Compound	Theory	Remark	Result
GaSb/In0.1875Al0.8125As0.4375Sb0.5625 grown on GaSb(001)	HSE06 + SOC	-	Ec(In0.1875Al0.8125As0.4375Sb0.5625) - Ec(GaSb) 0.277 eV; Ev(GaSb) - Ev(In0.1875Al0.8125As0.4375Sb0.5625) 0.534 eV; theoretical band gap Eg of GaSb 0.589 eV; theoretical band gap Eg of In0.1875Al0.8125As0.4375Sb0.5625 1.40 eV
AlAs0.3125Sb0.6875/In0.0625Al0.9375As grown on In0.55Ga0.45As(001)	HSE06 + SOC	-	Ec(In0.0625Al0.9375As) - Ec(AlAs0.3125Sb0.6875) -0.252 eV; Ev(AlAs0.3125Sb0.6875) - Ev(In0.0625Al0.9375As) 0.571 eV; theoretical band gap Eg of AlAs0.3125Sb0.6875 1.33 eV; theoretical band gap Eg of In0.0625Al0.9375As 1.65 eV
In0.8125Ga0.1875As/In0.125Al0.875As0.4375Sb0.5625 on In0.75Al0.25As(001)	HSE06 + SOC	-	Ec(In0.125Al0.875As0.4375Sb0.5625) - Ec(In0.8125Ga0.1875As) 1.14 eV; Ev(In0.8125Ga0.1875As) - Ev(In0.125Al0.875As0.4375Sb0.5625) -0.0396 eV; theoretical band gap Eg of In0.8125Ga0.1875As 0.406 eV; theoretical band gap Eg of In0.125Al0.875As0.4375Sb0.5625 1.51 eV
Al0.8125Ga0.1875N/In0.125Ga0.875N grown on GaN(0001)	HSE06 + SOC	-	Ec(In0.125Ga0.875N) - Ec(Al0.8125Ga0.1875N) -1.36 eV; theoretical band gap Eg of Al0.8125Ga0.1875N 4.67 eV; theoretical band gap Eg of In0.125Ga0.875N 2.75 eV
Hg0.6875Cd0.3125Te/Cd0.625Mg0.375Se0.25Te0.75 grown on CdTe(001)	HSE06 + SOC	-	Ec(Cd0.625Mg0.375Se0.25Te0.75) - Ec(Hg0.6875Cd0.3125Te) 0.996 eV; Ev(Hg0.6875Cd0.3125Te) - Ev(Cd0.625Mg0.375Se0.25Te0.75) 0.544 eV; theoretical band gap Eg of Hg0.6875Cd0.3125Te 0.105 eV; theoretical band gap Eg of Cd0.625Mg0.375Se0.25Te0.75 1.65 eV
GaAs/Hg0.25Zn0.75S0.4375Te0.5625 grown on GaAs0.75Sb0.25(110)	HSE06 + SOC	this method failed a lab check: barrier for electrons	Ec(Hg0.25Zn0.75S0.4375Te0.5625) - Ec(GaAs) 0.206 eV
Zn0.625Cd0.375S0.0625Se0.75Te0.1875/Cd0.8125Mg0.1875S grown on InP(001)	HSE06 + SOC	-	Ec(Cd0.8125Mg0.1875S) - Ec(Zn0.625Cd0.375S0.0625Se0.75Te0.1875) -0.151 eV; Ev(Zn0.625Cd0.375S0.0625Se0.75Te0.1875) - Ev(Cd0.8125Mg0.1875S) 0.923 eV; theoretical band gap Eg of Zn0.625Cd0.375S0.0625Se0.75Te0.1875 1.66 eV; theoretical band gap Eg of Cd0.8125Mg0.1875S 2.43 eV
Ca0.5Pb0.5Zr0.5Ge0.5O3/LaAl0.5Sc0.5O3 grown on Ca0.5Pb0.5Zr0.5Ge0.5O3(001)	a dielectric-dependent hybrid + SOC	this method failed a lab check: barrier for electrons	Ec(LaAl0.5Sc0.5O3) - Ec(Ca0.5Pb0.5Zr0.5Ge0.5O3) 0.867 eV